[PBEsol] AuPd in R-3m: mean Fermi velocity = 5.026 10⁵ m/s
[PBE] CsCl-type lithium auride (remark: doubtful): mean Fermi velocity = 8.854 10⁵ m/s
[r2SCAN+rVV10] MoHfN2 in P-3m1: mean Fermi velocity = 3.781 10⁵ m/s
[rSCAN] Al in Im-3m (remark: doubtful): mean Fermi velocity = 16.88 10⁵ m/s